Computed values

DFT-r2SCAN run on monoclinic (P21/c) ZrO2 with Nd on 6.25% of the cation sites and compensating vacancies on 1.56% of the O sites, clamped to the polar phase's (111) plane at 0% biaxial strain, in its own lowest orientation, one quasi-random Zr30Nd2O63 cell (remark: not checked against measurements) finished: mean strain-clamped static permittivity, electronic plus ionic = 22.6, static κ normal to the film at fixed strain, with the long axis about 55° and the 2-fold axis about 55° off the film normal and the normal in the obtuse angle = 24.3, direction-averaged optical permittivity = 5.01, lowest principal static dielectric constant at constant strain = 20.4, intermediate principal value of the clamped static dielectric tensor = 22.2, largest principal static εr at constant strain = 25.1
transition-state theory on HSE06-D3(BJ)//r2SCAN+rVV10 run on otherwise H-covered Si(001)-2×1, reaction SiHCl3(g) → SiHCl2* + Cl* (dissociative adsorption) at the two atoms of one dimer (bare Si and bare Si), 2.36 nm² cell (remark: r2SCAN+rVV10 missed its lab check on barriers) finished: log10(rate/s⁻¹) per free site from the gas at 1 Torr, 400 °C = 3.5, log10(rate/s⁻¹) per free site from the gas at 1 Torr, 600 °C = 3.0, log10(rate/s⁻¹) per free site from the gas at 1 Torr, 800 °C = 2.8, log10(rate/s⁻¹) per free site from the gas at 1 Torr, 1000 °C = 2.6, log10 of the rate constant in s⁻¹ from the adsorbed state at 400 °C = 10.8, log10 of the rate constant in s⁻¹ from the adsorbed state at 600 °C = 11.0
PBEsol on HSE06 geometries run on wurtzite GaN [P63mc], Fe on Ga's site next to a vacancy of N, charge +1, spin 5/2, about Cs symmetry, nucleus: Ga with 3 N at 1.93 to 1.94 Å, 3.21 Å from the atom with the most spin, mean of 2 alike (remark: the isotropic part lacks core polarization) finished: gallium-69 contact hyperfine constant = 24.3 MHz, Ga-69 dipolar hyperfine constant A_dip (A∥ = A_iso + 2A_dip) = 2.51 MHz
DFT-HSE06 run on HfO₂ with the monoclinic P21/c structure and dual cation substitution by In (3.12%) and Ta (3.12%), cell and ions relaxed to zero stress, single Hf₃₀InTaO₆₄ SQS cell finished: mean strain-clamped static permittivity, electronic plus ionic = 17.2, lowest principal static dielectric constant at constant strain = 14.5, intermediate principal value of the clamped static dielectric tensor = 17.7, largest principal static εr at constant strain = 19.5
DFT-PBEsol run on 3C-SiC [F-43m], V on Si's site, charge +1 (remark: from a small supercell, whose images affect the defect strongly) finished: distance between V and its 4 nearest C neighbours = 1.92 Å, radial force constant kr between V and each of its 4 nearest C neighbours = 12.9 eV/Å²
HSE06 on r2SCAN+rVV10 geometries run on tetragonal (P42/nmc) Hf₀.₅Zr₀.₅O₂ doped with 6.25 at.% Ge (cation basis), film constrained in plane to the (111) net of the polar phase, biaxially strained by -3%, own lowest-energy orientation, alloy modeled by one Hf₁₅Zr₁₅Ge₂O₆₄ SQS (remark: not checked against measurements; the tetragonal cell is distorted, and is tetragonal only on average) finished: computed bandgap energy (counting any defect levels) = 5.84 eV
DD-r2SCAN run on InGaZnO4 [P2/m], Zn on Ga's site next to a vacancy of O, with its cations ordered, on the O site with 2 Ga + 2 Zn neighbours at a mean 1.99 Å, net spin 1 μB at charge 0 and 0 μB at charge -1 (remark: one charge is never the lowest (negative U); such values missed their lab check) finished: emission linewidth at 0 K for hole capture by the -1 charge state = 0.47 eV
RPBE run on Au₂TiAl [Fm3̄m] (remark: not checked against measurements; the lattice has imaginary phonons at 295 K in one or more functionals) finished: (ħω_p)² = 19.0 eV²
DFT-HSE06 run on vacant O site near the interface of (001)-oriented monoclinic HfO₂ on amorphous SiO₂, z = 1.5 Å into m-HfO₂, with z = 0 at interface 1 (remark: one site in one model; this method missed its lab check) finished: (+2/+1) charge transition level above the VBM of monoclinic HfO₂ = 3.39 eV, (+1/0) charge transition level above the VBM of monoclinic HfO₂ = 3.98 eV, (0/-1) charge transition level above the VBM of monoclinic HfO₂ = 5.43 eV
r2SCAN on r2SCAN+rVV10 geometries run on clean NiAl(110), O atom (bonded to Mo, and to Al of the surface) of intact adsorbed MoOCl4, adsorbed at an areal density of 1.08/nm² (remark: may be in another magnetic state; at best metastable, as a reacted form is lower) finished: ground-state Bader charge of O = -1.14 e, O Bader charge (core-hole state, incl. hole charge) = -0.81 e, adsorbate Bader electron gain in the core-hole state (overstates charge transfer) = 0.83
HSE06 on r2SCAN geometries run on a-In–Ga–Zn–O with cation ratio In:Ga:Zn = 2:1:2, O atom (bonded to 1 In, 2 Ga and 1 Zn; 3.40 Å from the defect) at an O vacancy holding one H (charge +1; as H on metal; the missing O was bonded to 2 In, 1 Ga and 1 Zn; nearest metals Zn at 1.9 Å, In at 2.2 Å, Ga at 2.4 Å, In at 2.6 Å and Zn at 3.1 Å) (remark: such values missed their lab check; a learned potential made the glass) finished: electric quadrupole coupling constant C_Q of the O-17 nucleus = -3.54 MHz
r2SCAN+rVV10 run on h-BN-like Ga₀.₇₅Sc₀.₂₅N with 2.08% Lu substitution on the cation sublattice, layers constrained to be planar, cell and ions relaxed to zero stress, single Ga₃₅Sc₁₂LuN₄₈ SQS cell finished: Q_Bader(Ga), mean = 1.68 e, Q_Bader(Sc), mean = 1.90 e, Q_Bader(Lu), mean = 1.94 e, Q_Bader(N), mean = -1.74 e